r²SCAN gives Ti$_9$N$_7$ in #2 a net magnetization of 0.00 μB per atom.
r²SCAN gives Sc$_2$TiWN$_5$H in #1 a cell volume per atom of 10.2 A^3/atom.
r²SCAN gives Nb$_9$Ga$_4$C$_8$ in #166 an E$_f$ of -0.54 eV/atom.
r²SCAN gives the LaZrN$_2$ (10-14) surface in #166 a surface energy γ of 1.05 J/m².
r2SCAN+rVV10 predicts that a (100) slab of AgBi$_2$O$_2$(PO$_4$) in #33 has a surface energy γ of 0.66 J/m².
r2SCAN+U+rVV10 predicts that vanadium(II) fluoride in #164 has a shear modulus of 27 GPa and a Young's modulus of 68 GPa.
r2SCAN+rVV10 predicts that NiSn$_3$As$_4$ in #121 has a shear modulus of 26 GPa and a Young's modulus of 70 GPa.
r²SCAN gives ScReIr$_6$ in #225 an E$_f$ of -0.48 eV/atom.
HSE06 predicts that NaGe2SiP3 in Pmc21 has a computed smallest direct gap of 2.14 eV and a computed E$_g$ (with SOC) of 2.10 eV.
the study of doping limits (r2SCAN, against HSE06's band edges) gives La$_2$Pd$_2$O$_7$ in #227 a p-type dopability limit above the valence band edge of 0.25 eV and an n-type doping limit below the CBM of -0.62 eV.
r²SCAN predicts that CeNiIn$_2$ in #63 has a shear modulus of 27 GPa and a Young's modulus of 71 GPa.
r2SCAN+rVV10 predicts that the Ba$_3$HfSnSe$_4$S$_3$ (11-20) surface in #173 has a surface energy γ of 0.53 J/m².
the study of a defect in HSE06 (with r2SCAN+rVV10's lattice and size correction) predicts that H$_{i}$ in GaSi$_3$Sb in #9 has an E$_C$ − E$_D$ (HSE06) of 0.44 eV, an E$_A$ − E$_{VBM}$ of the defect (HSE06) of 0.46 eV, a min(E$_T$ − E$_V$, E$_C$ − E$_T$) for the deepest defect level in HSE06 of 0.44 eV and a HSE06 formation energy of H_i⁺ at the VBM (H$_2$ gas reference) of 1.24 eV.
r²SCAN predicts that TiPd$_2$Be in #225 has a shear modulus of 21 GPa and a Young's modulus of 60 GPa.
r2SCANh predicts that Mg$_{23}$SnW$_7$MoO$_{48}$ in #1 has a cell volume per atom of 10.2 A^3/atom.
r²SCAN predicts that Ni6GaSi in P4/mmm has a cell volume per atom of 10.7 A^3/atom.
r²SCAN predicts that NaSrPaZrO$_6$ in #4 has a cell volume per atom of 14.3 A^3/atom.
r²SCAN gives the Ni$_2$AlSi (21-30) surface in #194 (spin-unpolarized) a WF of 4.96 eV.
r²SCAN predicts that Sc$_2$GaTe in #141 has a bulk modulus K of 68 GPa.
r²SCAN predicts that HfW$_7$ in #229 has a bulk modulus K of 287 GPa.
r²SCAN gives ZnSc$_5$GaAl$_4$O$_{16}$ in #12 a crystal density of 4.22 g/cc, a signed distance to the hull of all other phases (positive above) of 32 meV atom⁻¹ and an E$_{coh}$ of 6.43 eV/atom.
r2SCAN+rVV10 gives Zn(NH$_2$)F in #25 a shear modulus of 11 GPa and a Young's modulus of 32 GPa.
r2SCAN+rVV10 predicts that MgHg$_2$ZnTe$_4$ in #121 has an E$_f$ of -0.46 eV/atom.
HSE06 predicts that KSbS$_2$ in #148 has a cell volume per atom of 31.5 A^3/atom.
HSE06 predicts that Ca$_2$La$_2$Re$_2$O$_9$ in #150 has a net magnetization of 0.00 μB per atom.
r2SCAN+U predicts that NaNi$_3$O$_6$ in #12 has an E$_f$ of -1.04 eV/atom.
r2SCAN+U gives GeV2O7 in Pa-3 a cell volume per atom of 14.6 A^3/atom.
r²SCAN predicts that the CoNi$_5$Cu$_5$ZnH$_6$ (001) surface in #47 (remark: on the CoNiH2 side of (001), next to Co and Ni) has a dissociative adsorption barrier of gas-phase H$_2$ (r2SCAN) of 0.3 eV, a r2SCAN saddle-point energy for H$_2$ dissociation of 0.30 eV and an adsorption energy ΔE$_{ads}$ of H$_2$ dissociated into neighboring fragments, calculated with r2SCAN of -0.07 eV.
r²SCAN predicts that the (01-12) surface of Ra3Sn2Te6 in R-3c has a surface energy γ of 0.22 J/m².
r2SCAN+rVV10 predicts that CsSrRu$_4$As$_4$ in #123 has a net magnetization of 0.00 μB per atom.
r2SCAN+U gives Zn$_2$VF$_6$ in #136 (remark: the magnetic order is undecided) a net magnetization of 0.33 μB per atom.
r²SCAN gives Sm$_3$Si$_2$B$_{12}$ in #65 an E$_f$ of -0.53 eV/atom.